AsF7Zn (space group Imma, orthorhombic)
functional: r2SCAN meta-GGA
ΔEf: -2.4 eV atom⁻¹

marcasite-type As2Co
functional: r2SCAN meta-GGA
ΔEf: -0.3 eV atom⁻¹
observed: formation enthalpy = -22 kcal/mol (marcasite, 298 K)